First-principles data

FrNbS3 [Pnma]; r2SCAN+rVV10; energy of formation -1.31 eV/atom